Calculated properties

* Li6ZnPb [R-3m, no. 166]: r²SCAN+rVV10 volumetric mass density 3.76 g/cc, formation energy ΔEcp relative to the most competing phases 47 meV/atom, atomisation energy per atom 2.04 eV/atom, N(EF) 0.32 per eV per atom
* Rh3Zn2Ga [Cmmm, no. 65]: r2SCAN volumetric mass density 10.57 g/cc, formation energy ΔEcp relative to the most competing phases 1 meV/atom, atomisation energy per atom 4.29 eV/atom, N(EF) 0.32 per eV per atom
* Ag24AuP7Te32 [P1]: r²SCAN+rVV10 volumetric mass density 6.40 g/cc, formation energy ΔEcp relative to the most competing phases 94 meV/atom, atomisation energy per atom 2.85 eV/atom
* Ag (elemental silver) [Fm-3m, no. 225]: r2SCAN volumetric mass density 10.36 g/cc, atomisation energy per atom 2.87 eV/atom, N(EF) 0.259 per eV per atom [observed: density 10.5 g/cm³ (bulk), cohesive energy 2.95 eV per atom (0 K)]